Calculated properties

## non-crystalline ZrO₂ layer over a non-crystalline SiO₂ underlayer, Zr atom (bonded to 7 O at 2.00 to 2.57 Å; 4.2 Å from the defect's centre; 2.9 Å into the amorphous ZrO2 from the interface) at interstitial H (charge -1; 3.1 Å into the amorphous ZrO2 from the interface) in a stack
HSE results
remark: one small model of the interface
IAO-derived net atomic charge q(Zr) in the ground state: 1.54 e

## non-crystalline ZrO₂ layer over a non-crystalline Al₂O₃ underlayer, Zr atom (bonded to 7 O at 2.21 to 2.67 Å and 1 Zr at 3.68 Å; 2.0 Å from the defect's centre; 2.4 Å into the amorphous ZrO2 from the interface) at an O vacancy (charge -2; 4.2 Å into the amorphous ZrO2 from the interface) in a stack
HSE results
remark: one small model of the interface
IAO-derived net atomic charge q(Zr) in the ground state: 1.07 e